Calculated properties

compound  symmetry  system  functional  calculated smallest valence-to-conduction band gap at the same k-point [eV]
SnSi6Ge7  No. 146  -  GFN1-xTB (tight binding)  0.959
ZnCd7Se8  No. 156  +2.4% shear strain between [11-20] and [0001]  GGA-PBEsol  0.520